First-principles data

Compound, Space group, Theory, Phonon contribution to the Helmholtz free energy (T = 50 K) [meV atom⁻¹], Phonon contribution to the Helmholtz free energy (T = 100 K) [meV atom⁻¹], Phonon contribution to the Helmholtz free energy (T = 200 K) [meV atom⁻¹], Phonon contribution to the Helmholtz free energy (T = 298 K) [meV atom⁻¹], Phonon contribution to the Helmholtz free energy (T = 600 K) [meV atom⁻¹], Phonon contribution to the Helmholtz free energy (T = 1000 K) [meV atom⁻¹]
CdHg2Te2S, "Cmc21, no. 36", r²SCAN+rVV10, 18, 8, -26, -71, -254, -556
K4CoO4, P42/nmc, r²SCAN+U, 44, 41, 25, -1, -119, -334
sodium azide, "C2/m, no. 12", r2SCAN, 96, 94, 81, 61, -33, -209
CuPdAsO, "P4/nmm, no. 129", r2SCAN, 38, 34, 16, -12, -138, -365
Cs3NaCr2O8, P-3m1, r2SCAN, 59, 54, 35, 7, -114, -330
GaMg2CuSe4, "I-42m, no. 121", r2SCAN, 31, 27, 7, -24, -161, -402
TiCsI3, "C2/c, no. 15", r²SCAN+U+rVV10, 13, 2, -34, -83, -277, -594
Cu2ZnO3, Pmmn, r2SCAN, 56, 54, 43, 24, -74, -259
K2NiF4-type CoLaSrO4, "I4mm, no. 107", r²SCAN+U, 58, 56, 47, 29, -64, -244
CoFe2, "Cmmm, no. 65", r2SCAN, 43, 42, 31, 10, -94, -291
bismuth copper oxytelluride, "P4/nmm, no. 129", r2SCAN, 26, 19, -7, -44, -201, -469
barium hydroxide iodide, "Pnma, no. 62", r²SCAN+rVV10, 91, 86, 64, 34, -97, -325
VBaF6, "P-1, no. 2", r²SCAN+U, 49, 46, 31, 7, -106, -313
2H-molybdenum disulphide, "P63/mmc, no. 194", r²SCAN+rVV10, 55, 53, 44, 27, -65, -244
SrCa5O6, C2/m, r2SCAN, 52, 51, 42, 24, -70, -252
CuCo3P4O16, "Pm, no. 6", r²SCAN+U, 90, 89, 82, 69, -3, -149
La2TeS2, "Immm, no. 71", r²SCAN+rVV10, 26, 20, -5, -40, -193, -454
RhLi3H4, "Cmcm, no. 63", r2SCAN, 126, 125, 119, 107, 45, -85
Sn3MgCa2Te6, "C2/m, no. 12", r²SCAN+rVV10, 17, 9, -22, -64, -239, -530
trititanium pentoxide, "C2/m, no. 12", r²SCAN+U, 70, 69, 62, 48, -30, -189
Gd6NiTe2, P-62m, r²SCAN+rVV10, 16, 9, -21, -64, -238, -529
AuAlCr4S8, F-43m, r2SCAN, 46, 44, 32, 11, -95, -294
FeSi-type ruthenium monosilicide, "P213, no. 198", r2SCAN, 50, 49, 39, 20, -77, -264
CdK2P2O7, "C2/c, no. 15", r2SCAN, 79, 76, 65, 46, -46, -220